DFT results

At the optB88-vdW//rev-vdW-DF2 level, adsorbed SiH3SiH2 on a NiSi(111) surface terminated by nickel and silicon and already carrying 1.9 acetylacetonate ligands per square nanometer (1.54 nm² cell, acac: acetylacetonate) (remark: the same calculation in rev-vdW-DF2 missed its lab check on clean surfaces; the clean surface's cell may differ in width) shows a change in adsorption energy relative to the clean surface (positive = weaker binding) of 0.18 eV.
According to RPBE//rev-vdW-DF2, NH3 on acac-precovered Ru(0001) (2.5 acac/nm²) (1.59 nm² cell, acac: acetylacetonate) (remark: the same calculation in rev-vdW-DF2 missed its lab check on clean surfaces; the clean surface's cell may differ in width) has a change in adsorption energy relative to the clean surface (positive = weaker binding) of -0.17 eV.
According to RPBE//rev-vdW-DF2, adsorbed MoOBr2 on Mo(110) with preadsorbed O at 8.0 atoms/nm² (supercell area of 1.12 nm²) (remark: the same calculation in rev-vdW-DF2 missed its lab check on clean surfaces; an adsorbed state may be short-lived) has a change in adsorption energy relative to the clean surface (positive = weaker binding) of 1.32 eV.
According to r2SCAN+rVV10//rev-vdW-DF2, Ir(MeCp)(chd) adsorbed on Ir(111) precovered with 3.7 NH per nm² (1.61 nm² cell, chd: 1,3-cyclohexadiene) (remark: the same calculation in rev-vdW-DF2 missed its lab check on clean surfaces; the search may have missed a lower arrangement of the layer; it binds differently on the clean surface) has a change in adsorption energy relative to the clean surface (positive = weaker binding) of 0.39 eV.